DFT (r2SCAN) run on N5 Zr4 (I4/m, #87) finished: E_form = -1.79 eV/atom